Computed values

| Formula | Symmetry | System | Theory | Result |
|---|---|---|---|---|
| HfNb₅C₆ | C2/m | - | r2SCAN meta-GGA | H adsorption energy (r2SCAN) 0.22 eV; Cl adsorption energy (r2SCAN) -1.67 eV; difference in adsorption energies (H minus Cl) at the r²SCAN level 1.89 eV |
| hexagonal Fe₃Sn (101̄0) | - | - | r2SCAN meta-GGA | H adsorption energy (r2SCAN) -0.619 eV |
| Nb₃B₃C (010) | Cmcm | - | r2SCAN meta-GGA | H adsorption energy (r2SCAN) -0.85 eV |
| Ta5Mo4Fe | P4/mmm | (001) surface | r2SCAN meta-GGA | H adsorption energy (r2SCAN) -0.63 eV; N adsorption energy (r2SCAN) -2.85 eV; difference in adsorption energies (H minus N) at the r²SCAN level 2.22 eV |
| Y2Hf2N3 | C2/m | (31-1) surface | r2SCAN meta-GGA | H adsorption energy (r2SCAN) -1.11 eV |
| thiospinel CuZr₂S₄ (100) | - | - | r2SCAN meta-GGA | H adsorption energy (r2SCAN) 0.45 eV; adsorption energy of NH₂ calculated with the r²SCAN functional -0.45 eV; E_ads(H) − E_ads(NH₂) (r²SCAN) 0.90 eV |
| MnFe₂Co₃ (101̄2) | P3̄m1 | slab: large | r2SCAN meta-GGA | H adsorption energy (r2SCAN) -0.84 eV; S adsorption energy (r2SCAN) -2.66 eV; difference in adsorption energies (H minus S) at the r²SCAN level 1.82 eV |
| Li₈BaPd₄ (110) | I4/mmm | - | r2SCAN meta-GGA | H adsorption energy (r2SCAN) -0.58 eV |
| Ni₆AlSi (111) | Fm3̄m | slab: large | r2SCAN meta-GGA | H adsorption energy (r2SCAN) -0.92 eV; S adsorption energy (r2SCAN) -2.14 eV; difference in adsorption energies (H minus S) at the r²SCAN level 1.22 eV |
| Hf₂Ta₂C₃ (101̄7) | R3̄m | slab: large | r2SCAN meta-GGA | H adsorption energy (r2SCAN) -1.433 eV |
| ScZr3N4 | Pm-3m | (100) surface | r2SCAN meta-GGA | H adsorption energy (r2SCAN) -0.37 eV; N adsorption energy (r2SCAN) 0.32 eV; difference in adsorption energies (H minus N) at the r²SCAN level -0.68 eV |
| Tm₂Pt (001) | Pnma | - | r2SCAN meta-GGA | H adsorption energy (r2SCAN) -0.83 eV; adsorption energy of CO calculated with the r²SCAN functional -2.684 eV; E_ads(H) − E_ads(CO) (r²SCAN) 1.86 eV |
| orthorhombic LaVO₃ (121) | - | - | r2SCAN meta-GGA | H adsorption energy (r2SCAN) -0.29 eV; adsorption energy of CH₃ calculated with the r²SCAN functional 0.45 eV; E_ads(H) − E_ads(CH₃) (r²SCAN) -0.74 eV |
| Pd3Ge | I4/mcm | (101) surface | r2SCAN meta-GGA | H adsorption energy (r2SCAN) -0.57 eV; adsorption energy of CO calculated with the r²SCAN functional -1.746 eV; E_ads(H) − E_ads(CO) (r²SCAN) 1.18 eV |
| BiCuP₂Te₆ (0001) | R3̄ | slab: large | r2SCAN meta-GGA | H adsorption energy (r2SCAN) 0.59 eV |
| Ca₄Ga₃Ge (001) | Pmm2 | - | r2SCAN meta-GGA | H adsorption energy (r2SCAN) -0.46 eV; O adsorption energy (r2SCAN) -1.75 eV; difference in adsorption energies (H minus O) at the r²SCAN level 1.29 eV |